Simulation summary

- FeNb2S6 [Cm, #8], +0.8% strain applied along the [010] axis: r2SCAN+D3(BJ) energy relative to the unstrained cell 0.539 meV/atom, uniaxial stress, positive in tension 1.182 GPa
- Sr2TaNO3 [Immm, #71], (001) in-plane biaxial strain of -1.5%: N12 energy relative to the unstrained cell 7.387 meV/atom, mean in-plane stress, positive in tension -5.355 GPa
- Hg5Se4Te [R3m, #160], (0001) in-plane biaxial strain of -3%: DFT (r2SCAN) energy relative to the unstrained cell 13.68 meV/atom, mean in-plane stress, positive in tension -2.363 GPa
- Cs2AuBi [Cmcm, #63], (001) in-plane biaxial strain of +1.5%: DFT-PBEsol energy relative to the unstrained cell 1.431 meV/atom, mean in-plane stress, positive in tension 0.365 GPa
- InSb [Pmna], -3% uniaxial strain along [001]: hybrid DFT (HSE06) (remark: doubtful) energy relative to the unstrained cell 6.204 meV/atom
- Sn3GeTe4 [P2/c, #13], -3% strain applied along the [001] axis: DFT (r2SCAN) energy relative to the unstrained cell 5.233 meV/atom, uniaxial stress, positive in tension -1.627 GPa
- Pt4MgGa5 [Cm], +1% uniaxial strain along [001]: CHGNet 0.3.0 (machine-learned potential) (remark: doubtful: it relaxed to a cell whose proportions differ from the given one's by over 8%) energy relative to the unstrained cell 0.072 meV/atom, uniaxial stress, positive in tension 0.115 GPa
- Hg3Zn3Se4Te2 [P3m1, #156], -3% strain applied along the [0001] axis: Stillinger-Weber (force field) energy relative to the unstrained cell 5.124 meV/atom, uniaxial stress, positive in tension -1.985 GPa